Calculated properties

CuAgSb2Se4 in Pmn21, on the lattice of CuAgSb2S4 / DFT (r2SCAN) / mean electron effective mass: 0.38 electron masses
BaAu2F12 in P-4m2 / r²SCAN+D3(BJ) (remark: doubtful) / mean electron effective mass: 1.09 electron masses
strontium nitride hydride in Fd-3m / OFR2 / mean electron effective mass: 0.70 electron masses
CaCdAs in C2/m / OFR2 / mean electron effective mass: 0.29 electron masses
ordered Mg0.25Cd0.5Zn0.25Se in P-42m / DFT (r2SCAN) / mean electron effective mass: 0.14 electron masses
face-centered cubic argon, at 4 GPa / HSE06+D3 / mean electron effective mass: 0.48 electron masses [lab value: Ar (solid, Fm-3m) at ambient pressure: electron mass = 0.45 m_e (from Wannier series of CH3I impurity, impurity exciton spectra)]
ordered Ga0.625Al0.375Se0.625S0.375 in P3m1 / r²SCAN+D3(BJ) (remark: doubtful) / mean electron effective mass: 0.63 electron masses
Zn3Cd3SSe5 in P3m1 / DFT (PBEsol) / mean electron effective mass: 0.08 electron masses
MgCdZnSe2S in P1, P1 order with 56% unlike pairs / DFT (PBEsol) / mean electron effective mass: 0.13 electron masses
MgCd3Zn2S6 in Cm / DFT (r2SCAN) / mean electron effective mass: 0.19 electron masses
tetradymite-type Bi2Se2Te, +3.6% uniaxial strain along [0001] / DFT (LDA) / mean electron effective mass: 0.13 electron masses
SrCF in C2/m / hybrid DFT (HSE06) / mean electron effective mass: 0.84 electron masses
Ag2GeS3 in Cc / DFT (LDA) / mean electron effective mass: 0.09 electron masses
TaNO in C2/m / DFT (r2SCAN) (remark: doubtful) / mean electron effective mass: 1.19 electron masses
xenon in Im-3m / rMS-RPBEl / mean electron effective mass: 0.48 electron masses
ordered NaTaSe1.5S0.5 in P3m1 / hybrid DFT (HSE06) / mean electron effective mass: 0.46 electron masses